HfO2 [P42/nmc], +2% uniaxial strain along [001] by PET-OMat-S (machine-learned potential) => lowest zone-center optical phonon frequency (negative if imaginary) 41.91 cm⁻¹
Y2O3 [R3m] by PET-OMat-S+D3(BJ) (machine-learned potential) => lowest zone-center optical phonon frequency (negative if imaginary) 100.6 cm⁻¹
ZnTe, -4.5% strain along [110], no Poisson relaxation by DFT-PBE => lowest zone-center optical phonon frequency (negative if imaginary) 178.2 cm⁻¹
Al2SeS [P-6m2], +0.8% isotropic strain within the (0001) plane by PBE+D3(BJ) => lowest zone-center optical phonon frequency (negative if imaginary) 24.65 cm⁻¹, relative permittivity εr (electronic contribution, averaged over directions) 6.304
YTaO4 [P-4m2] by DFT (LDA) => lowest zone-center optical phonon frequency (negative if imaginary) -157.4 cm⁻¹
cubic perovskite SrTiO3, +0.5% uniaxial deformation along [111] by rev-vdW-DF2 (remark: doubtful) => lowest zone-center optical phonon frequency (negative if imaginary) -131.4 cm⁻¹
CO2 [P4_32_12] by DFT-PBEsol => lowest zone-center optical phonon frequency (negative if imaginary) 159.3 cm⁻¹, relative permittivity εr (electronic contribution, averaged over directions) 3.309
BN, sheet, +0.75% biaxial strain in its plane by non-SCC DFTB+LJ (tight binding) => lowest zone-center optical phonon frequency (negative if imaginary) 709.6 cm⁻¹
Pb2SnSSe2 [Immm] by DFT-PBEsol => lowest zone-center optical phonon frequency (negative if imaginary) -87.99 cm⁻¹
Ta2W3CN4 [I4/mmm] by PET-MAD-S 1.6 (machine-learned potential) => lowest zone-center optical phonon frequency (negative if imaginary) -61.03 cm⁻¹
YSc2InN4 [I4/mmm], +0.75% uniaxial deformation along [100] by PET-MAD-S 1.6 (machine-learned potential) => lowest zone-center optical phonon frequency (negative if imaginary) 154.7 cm⁻¹
SnGeO4 [P2_1/c] by rigid-ion Morse (force field) => lowest zone-center optical phonon frequency (negative if imaginary) 84.59 cm⁻¹
PbZrO3 [P4mm] by PET-MAD-S 1.6 (machine-learned potential) => lowest zone-center optical phonon frequency (negative if imaginary) -61.49 cm⁻¹
WMoIr3Al7 [P312] by MACE-MPA-0 (machine-learned potential) => lowest zone-center optical phonon frequency (negative if imaginary) 44.82 cm⁻¹
SnSi4C5 [R3m], at 12 GPa by DFT-PBE => lowest zone-center optical phonon frequency (negative if imaginary) 97.11 cm⁻¹
rock-salt ZrN [Fm-3m], +2.4% biaxial strain in the (001) plane, other dimensions held by DFT (r2SCAN) => lowest zone-center optical phonon frequency (negative if imaginary) 423.0 cm⁻¹